Compound & Symmetry & System & Theory & Remark & Result \\
\hline
La₈Sn₅P & I4̄, No. 82 & Sb dopant on a Sn site (Sb(Sn)) (site 1 of 2), substituted fraction x = 1/10 & r2SCAN+SOC & - & substitution energy -1.0 eV \\
ordered FrBr₀.₈I₀.₂(100) surface & Immm, No. 71 & 5.2 Å slab & r2SCAN+D3(BJ) & - & electron affinity 1.2 eV \\
Ti₄Fe₃Pd & P4/mmm, No. 123 & - & r2SCAN+rVV10 & doubtful & density of states within about 0.4 eV of the Fermi level 0.723 states/eV per atom; spin polarisation near the Fermi level -6.65 %; largest spin moment on one atom 1.994 μB \\
Ti₄TaRu₃Al₂ & P4mm, No. 99 & neutral antisite Ru on the Al sublattice (Ru(Al)) (next to 4 Al, 2 Ru and 8 Ti), 40 atoms per supercell, pure elements as reference & PBEsol & - & defect formation energy -0.9 eV \\
MnCo₂Al & Fm3̄m, No. 225 & Zr dopant on a Co site (Zr(Co)), substituted fraction x = 1/16 & r2SCAN & doubtful: two programs disagree under PBEsol & substitution energy 1.7 eV \\
RuIr₈(110) surface & I4/mmm, No. 139 & 22.9 Å slab & PBEsol & - & surface energy 3.3 J/m2 \\
Pd₃PtSi₈ & C2/m, No. 12 & - & MACE-MPA-0 (machine-learned potential) & - & transverse speed of sound in a polycrystal 2.762 km/s; elastic Debye temperature 366.0 K \\
corundum-type Ga₂O₃ & - & Ta dopant on a Ga site (Ta(Ga)), substituted fraction x = 1/16 & PBEsol & doubtful: the moment doesn't fit the electron count, so bands are partly filled on this k-mesh & net spin moment of the cell 0.659 μB; largest spin moment on one atom 0.292 μB \\
Mg₂Sc₂Ir₄B & I4/mmm, No. 139 & N dopant on a B site (N(B)), substituted fraction x = 1/4 & r2SCAN+SOC & - & density of states within about 0.4 eV of the Fermi level 0.246 states/eV per atom \\
stannite-type Cu₂ZnGeS₄ & - & Sn dopant on a Cu site (Sn(Cu)), substituted fraction x = 1/10 & r2SCAN+rVV10 & - & substitution energy 2.8 eV \\
CaHfV2O8 & I-4m2 & - & PET-OMAD-S (machine-learned potential) & - & shear modulus (Hill average) 53.80 GPa; Young's modulus (Hill average) 143.6 GPa; elastic constant C11 258.8 GPa; elastic constant C12 56.43 GPa; elastic constant C13 88.91 GPa; elastic constant C33 336.6 GPa \\
Sc₆WSb₂ & P31m, No. 157 & Y dopant on a Sc site (Y(Sc)) (11-fold site), substituted fraction x = 1/18 & optPBE-vdW & doubtful: it includes the strain energy of another functional's geometry & substitution energy -0.2 eV \\
ZrGe₃ & Cmcm, No. 63 & - & PET-OMat-S (machine-learned potential) & - & bulk modulus 94 GPa \\
PdAuSn(110) surface & I4mm, No. 107 & 15.0 Å slab & HSE06 & doubtful: it includes the strain energy of another functional's geometry & surface energy 0.5 J/m2 \\
In₂CrAlO₆ & R3, No. 146 & F dopant on an O site (F(O)) (site 2 of 2), with 16.7% fluorine & PBEsol & - & lattice constant a 5.339 Å; lattice constant c 13.90 Å; mean distance from the doped site to its 4 nearest neighbours 2.238 Å; change in volume per atom 6.804 % \\
Hf₂ZrRu₃Ge₂Si & Amm2, No. 38 & - & HISS & - & volume 16 Å³/atom \\
AuCu₅AgIn₂ & Cm, No. 8 & - & PBEsol & - & density of states within about 0.4 eV of the Fermi level 0.293 states/eV per atom; shear modulus (Hill average) 31.91 GPa; Young's modulus (Hill average) 88.61 GPa; highest zone-centre vibration of the computed cell 194.2 cm⁻¹; energy of mixing from AuAg6In2 and AuCu6In2 in the C2/m structure 23.94 meV/atom; Poisson's ratio (Hill average) 0.388 \\
ScZnIn & P-62m & (10-10) surface, 13.1 Å film & PBEsol & - & work function 4.0 eV \\
VAu3 & I4/mmm & Ag substituting for Au (site 1 of 2), 1 in 24 & BEEF-vdW & doubtful: it includes the strain energy of another functional's geometry & substitution energy 0.2 eV \\
rock-salt SrO & Fm3̄m, No. 225 & Lu dopant on a Sr site (Lu(Sr)), substituted fraction x = 1/16 & r2SCAN & - & lattice constant a 5.132 Å; mean distance from the doped site to its 6 nearest neighbours 2.336 Å; change in volume per atom -2.152 % \\
La₄Pd₄Zn₃Sn & Pm, No. 6 & - & SOGGA & doubtful: it includes the strain energy of another functional's geometry & energy of mixing from LaPdZn and LaPdSn in the Pnma structure 3.926 meV/atom \\
ZrTiCu & I4mm, No. 107 & - & r2SCAN & - & energy of formation -0.1 eV/atom \\
HfZr3S6 & C2/m & - & HSE06 & - & theoretical band gap 0.0 eV \\
Pb₄CdSe₂Te₃ & Cm, No. 8 & I dopant on a Se site (I(Se)) (next to 3 Cd and 3 Pb), substituted fraction x = 1/6 & SCAN+rVV10 & - & theoretical widest gap near the Fermi level 0.672 eV; theoretical gap between filled and empty levels 0.000 eV \\
SrS3 & Aea2 & (100) surface, 16.9 Å film & HISS & - & ionization energy 5.4 eV \\
cubic perovskite BaFeO₃ & - & - & AM05 & - & density of states within about 0.4 eV of the Fermi level 0.248 states/eV per atom; largest spin moment on one atom 2.936 μB \\
SrAgTeF & P4/nmm & (100) surface, 4.3 Å film & HSE06 & - & theoretical smallest direct gap 1.595 eV \\
LiNbO2 & P63/mmc & - & TASK & - & theoretical widest gap near the Fermi level 1.957 eV; theoretical gap between filled and empty levels 1.957 eV \\
Zr3CoNi2Al3 & P-62m & - & BLYP & - & energy of formation -0.6 eV/atom \\
ZrCoC(101̄0) surface & P6̄2m, No. 189 & 20.6 Å slab & PBEsol & - & surface energy 2.5 J/m2 \\
InGa5Al2P8 & Pm & neutral P interstitial, 32-atom cell, from the pure elements & SOGGA11 & doubtful: it includes the strain energy of another functional's geometry & defect formation energy 3.1 eV \\
C40 TiSi₂ & P6₂22, No. 180 & - & HSE03 & - & density of states within about 0.2 eV of the Fermi level 0.346 states/eV per atom \\